According to r²SCAN, for the best-conducting or the mean polarisation, CsCl-type NiGa (remark: above a zero of ε1 at 1.81 eV that is too damped to count) has an energy of the lowest plasmon for the best-conducting or the mean polarisation of 17.96 eV.
At the r²SCAN, for the best-conducting or the mean polarisation level, hexagonal Zr$_6$CoSb$_2$ [P-62m, No. 189] (wavelength: 633, thickness: 10) (remark: above a zero of ε1 at 0.95 eV that is too damped to count) shows an energy of the lowest plasmon for the best-conducting or the mean polarisation of 17.33 eV.
At the r²SCAN, for the best-conducting or the mean polarisation level, orthorhombic SrNiCd$_2$ [Cmcm, No. 63] shows an energy of the lowest plasmon for the best-conducting or the mean polarisation of 8.47 eV.
At the r²SCAN+rVV10, for the best-conducting or the mean polarisation level, tetragonal AcSbO [P4/nmm, No. 129] (remark: above a zero of ε1 at 3.65 eV that is too damped to count) shows an energy of the lowest plasmon for the best-conducting or the mean polarisation of 11.18 eV.
According to PBEsol, for the best-conducting or the mean polarisation, hexagonal Sr$_2$PdGa$_3$ [P-6m2, No. 187] (wavelength: 633, thickness: 10) has an energy of the lowest plasmon for the best-conducting or the mean polarisation of 11.32 eV.
At the r²SCAN, for the best-conducting or the mean polarisation level, tetragonal LiTlSb$_2$ [P4/mmm, No. 123] shows an energy of the lowest plasmon for the best-conducting or the mean polarisation of 11.97 eV.
At the r²SCAN, for the best-conducting or the mean polarisation level, cubic SrCaHg$_2$ [Fm-3m, No. 225] shows an energy of the lowest plasmon for the best-conducting or the mean polarisation of 3.98 eV.
According to r²SCAN, for the best-conducting or the mean polarisation, BaAl3Ge [I4mm] has an energy of the lowest plasmon for the best-conducting or the mean polarisation of 12.44 eV.
At the r²SCAN, for the best-conducting or the mean polarisation level, cubic LuPd$_2$Al [Fm-3m, No. 225] shows an energy of the lowest plasmon for the best-conducting or the mean polarisation of 14.54 eV.
At the r²SCAN, for the best-conducting or the mean polarisation level, Ti3CAs [Cmcm] (remark: above a zero of ε1 at 1.00 eV that is too damped to count) shows an energy of the lowest plasmon for the best-conducting or the mean polarisation of 20.22 eV.
At the PBEsol, for the best-conducting or the mean polarisation level, LiMg2In2 [Cmcm] (wavelength: 300, thickness: 10) shows an energy of the lowest plasmon for the best-conducting or the mean polarisation of 11.11 eV.
At the r²SCAN, for the best-conducting or the mean polarisation level, rhombohedral Li$_3$Ge [R-3m, No. 166] (remark: above a zero of ε1 at 1.58 eV that is too damped to count) shows an energy of the lowest plasmon for the best-conducting or the mean polarisation of 13.55 eV.
According to r²SCAN+rVV10, for the best-conducting or the mean polarisation, tetragonal Na$_2$InSn [P4/mmm, No. 123] has an energy of the lowest plasmon for the best-conducting or the mean polarisation of 11.01 eV.
At the PBEsol, for the best-conducting or the mean polarisation level, tetragonal Pt$_3$Ga$_5$As [I-4m2, No. 119] (wavelength: 633, thickness: 10) shows an energy of the lowest plasmon for the best-conducting or the mean polarisation of 14.76 eV.
At the r²SCAN, for the best-conducting or the mean polarisation level, hexagonal LuN$_6$ [P6$_3$/m, No. 176] (remark: above a zero of ε1 at 0.42 eV that is too damped to count) shows an energy of the lowest plasmon for the best-conducting or the mean polarisation of 1.75 eV.
According to r²SCAN, for the best-conducting or the mean polarisation, orthorhombic YNbP [Pnma, No. 62] (remark: above a zero of ε1 at 0.55 eV that is too damped to count) has an energy of the lowest plasmon for the best-conducting or the mean polarisation of 17.88 eV.